Formula, Case, Theory, Remark, Result
non-crystalline Al2O3 carrying 7.2 OH per nm² of surface, "Cl atom (bonded to In; Cl-In 2.45 Å) of intact adsorbed InCl3, coverage 0.90 per nm²", HSE06 ΔSCF on r2SCAN+rVV10 geometries, "not checked against measurements; one small patch, and a learned potential made the glass; the surface is metastable, as it has a lower form; a bond of the surface opens", Cl 2p3/2 BE shift (reference: Cl attached to In in InCl3 vapor) -2.62 eV
"Ru(0001), with a quarter layer of O in hcp hollows (2×2)", "Cl atom (in Cl2Si; bonded to Si, and to Ru of the surface) of reacted SiCl4 (split into Cl2Si (on O and Ru) and 2 × Cl (on Ru)), coverage 0.99 per nm²", r2SCAN ΔSCF on r2SCAN+rVV10 geometries, not checked against measurements; other products may be lower, "Cl 2p3/2 binding energy plus the adsorbate-free surface's work function minus the 2p3/2 binding energy of Cl bonded to Si in gaseous SiCl4 -2.74 eV; initial-state component of the Cl 2p3/2 binding energy shift with respect to Cl bound to Si in gaseous SiCl4, vacuum-referenced by adding the adsorbate-free surface's work function 0.18 eV; core-hole screening part of the Cl 2p3/2 CLS relative to Cl bonded to Si in an isolated SiCl4 molecule, with the pre-adsorption surface work function added to the binding energy -2.92 eV"
clean Mo(110), "Cl atom (in Cl4Mo; bonded to Mo, and to Mo of the surface; one of 2 alike) of the adsorbed product of the step MoCl5 → MoCl4* + Cl*, coverage 0.89 per nm²", r2SCAN ΔSCF on r2SCAN+rVV10 geometries, not checked against measurements; the product may have lower forms, "Cl 2p3/2 binding energy plus the adsorbate-free surface's work function minus the 2p3/2 binding energy of Cl bonded to H in gaseous HCl -3.87 eV; initial-state component of the Cl 2p3/2 binding energy shift with respect to Cl bound to H in gaseous HCl, vacuum-referenced by adding the adsorbate-free surface's work function 0.28 eV; core-hole screening part of the Cl 2p3/2 CLS relative to Cl bonded to H in an isolated HCl molecule, with the pre-adsorption surface work function added to the binding energy -4.15 eV"
non-crystalline SiO2 carrying 4.1 OH per nm² of surface, "Cl atom (in AlCl2; bonded to Al; accepting 2 H bonds from O) of the adsorbed product of the step O-H* + AlCl3 → O-AlCl2* + HCl, coverage 0.69 per nm²", HSE06 ΔSCF on r2SCAN+rVV10 geometries, "not checked against measurements; one small patch, and a learned potential made the glass; the surface is metastable, as it has a lower form; the product may have lower forms", Cl 2p3/2 BE shift (reference: Cl attached to Al in AlCl3 vapor) -0.98 eV
clean Si(100)-p(2×2) with buckled dimers, "Cl atom (in BCl2; bonded to B; one of 2 alike) of reacted BCl3 (split into BCl2 (on Si) and Cl (on Si)), coverage 0.85 per nm²", r2SCAN ΔSCF on r2SCAN+rVV10 geometries, not checked against measurements; other products may be lower, "Cl 2p3/2 BE shift (reference: Cl attached to B in BCl3 vapor) -1.85 eV; Cl 2p3/2 binding-energy shift excluding final-state relaxation, relative to Cl bound to B in gaseous BCl3 0.11 eV; electronic relaxation part of the chlorine 2p3/2 XPS shift, referenced to Cl attached to B in BCl3 vapour -1.96 eV"